PBEsol+DMFT run on orthorhombic Mo2WNi3P3 (space group Amm2) finished: maximum PM-phase persistent d-shell moment = 0.167 μB, largest instantaneous d-shell moment m_inst = 1.753 μB, quasiparticle mass renormalisation = 1.152
PBEsol+DMFT run on monoclinic Sr2RuZnO6 (space group C2/m), Al(Zn) center, 1 of 4 replaced finished: maximum PM-phase persistent d-shell moment = 1.800 μB, largest instantaneous d-shell moment m_inst = 2.311 μB
PBEsol+DMFT run on tetragonal VW4O12 (space group I4/mmm), Va(W) (q = 0) center, supercell of 34 atoms finished: maximum PM-phase persistent d-shell moment = 0.208 μB, largest instantaneous d-shell moment m_inst = 1.519 μB
PBEsol+DMFT run on rhombohedral CrTi2ZrN4 (space group R3m), (11-20) facet, 4.6 Å thick finished: maximum PM-phase persistent d-shell moment = 1.494 μB, largest instantaneous d-shell moment m_inst = 2.221 μB
PBEsol+DMFT run on orthorhombic V3AsN (space group Cmcm) finished: maximum PM-phase persistent d-shell moment = 0.302 μB, largest instantaneous d-shell moment m_inst = 1.866 μB
PBEsol+DMFT run on tetragonal WTiO4 (space group I41md), (110) facet, 4.7 Å thick finished: maximum PM-phase persistent d-shell moment = 0.206 μB, largest instantaneous d-shell moment m_inst = 1.261 μB, quasiparticle mass renormalisation = 1.142
PBEsol+DMFT run on A15 trivanadium silicide (space group Pm-3n) finished: maximum PM-phase persistent d-shell moment = 0.308 μB, largest instantaneous d-shell moment m_inst = 1.871 μB, quasiparticle mass renormalisation = 1.306
PBEsol+DMFT run on B20 cobalt monosilicide (space group P213), Cd(Si) center, 1 of 16 replaced finished: maximum PM-phase persistent d-shell moment = 0.152 μB, largest instantaneous d-shell moment m_inst = 1.304 μB
PBEsol+DMFT run on trigonal Mg3NbCo8 (space group P3m1) finished: maximum PM-phase persistent d-shell moment = 0.543 μB, largest instantaneous d-shell moment m_inst = 1.796 μB
PBEsol+DMFT run on orthorhombic SrMg2Ti2O7 (space group Imm2), Va(O) (q = 0) center (next to 2 Ti), supercell of 24 atoms finished: maximum PM-phase persistent d-shell moment = 0.100 μB, largest instantaneous d-shell moment m_inst = 1.251 μB
PBEsol+DMFT run on C15 NbCo2 (space group Fd-3m) finished: maximum PM-phase persistent d-shell moment = 0.253 μB, largest instantaneous d-shell moment m_inst = 1.755 μB
PBEsol+DMFT run on rhombohedral MgV2O4 (space group R3m) finished: maximum PM-phase persistent d-shell moment = 1.933 μB, largest instantaneous d-shell moment m_inst = 2.140 μB
PBEsol+DMFT run on FePd5Au2 (space group I4/mmm) (remark: doubtful: differences from other cells or methods may come from unequal k-meshes, smearings or other settings) finished: maximum PM-phase persistent d-shell moment = 3.254 μB, largest instantaneous d-shell moment m_inst = 3.336 μB
PBEsol+DMFT run on cubic IrCo2Ga (space group F-43m), Mn(Co) center (next to 4 Co and 4 Ir), 1 of 16 replaced finished: maximum PM-phase persistent d-shell moment = 3.478 μB, largest instantaneous d-shell moment m_inst = 3.663 μB
PBEsol+DMFT run on Cr2Mn, (0001) film, about 12 Å thick ({111} on the underlying cubic axes), with W for the outermost Cr finished: maximum PM-phase persistent d-shell moment = 0.712 μB, largest instantaneous d-shell moment m_inst = 2.101 μB, quasiparticle mass renormalisation = 1.422
PBEsol+DMFT run on tetragonal Pt4Ni (space group I4/m) finished: maximum PM-phase persistent d-shell moment = 0.428 μB, largest instantaneous d-shell moment m_inst = 1.055 μB, quasiparticle mass renormalisation = 1.342